{"compound": "Sc3ThAs4", "space_group": "No. 221", "system": "Sr_Th, 1 out of 4", "method": "DFT-r2SCAN", "length of lattice vector a [Å]": 5.685, "average nearest-neighbor distance at the 6-coordinate dopant site [Å]": 2.857, "lattice volume change on a per-atom basis [%]": 0.260}
{"compound": "YB2", "system": "thin film exposing the (11-20) face, ~10 Å thick, outermost Y replaced by Al", "method": "DFT-PBEsol", "density of states within about 0.2 eV of the Fermi energy [states/eV per atom]": 0.346}